Calculated properties

DFT-PBEsol predicts that ordered Ta0.5Nb0.5N (No. 44) has an energy of formation of -1.5 eV/atom.

PET-OMAD-S (machine-learned potential) gives NbReSTe3 (P3m1) (remark: doubtful: it includes the strain energy of another functional's geometry) an energy of formation of -0.2 eV/atom.

DFT-PBE gives GeTi3O8 (No. 143) (remark: doubtful: it includes the strain energy of another functional's geometry) an energy of formation of -2.7 eV/atom.

BLYP+D3(BJ) predicts that high quartz (SiO2) has an energy of formation of -2.7 eV/atom. Measurements on SiO2 (alpha, P3121) find a formation enthalpy of -910.94 kJ/mol (298 K).

SCAN gives HfO2 (No. 137) an energy of formation of -3.9 eV/atom. In experiments on HfO2 (phase not stated), the formation enthalpy is -1118 kJ/mol (298 K).

RPBE predicts that L12 Ni3Ge has an energy of formation of -0.3 eV/atom. Experiment gives it a formation enthalpy of -117 kJ/mol.

MACE-MPA-0 (machine-learned potential) predicts that Ni2PAs (C2/m) has an energy of formation of -0.4 eV/atom.

PET-MAD-S 1.6 (machine-learned potential) predicts that Zr4Al2CN (P-3m1) has an energy of formation of -1.0 eV/atom.